Nb$_2$RuH (space group I4/mcm) by anisotropic Eliashberg theory in PBEsol → superconducting temperature by anisotropic Eliashberg theory 11.5 K
Li$_5$Ir$_2$AlSi$_2$ (space group R3m) by DFT (r2SCAN) → volume 13.3 Å³ per atom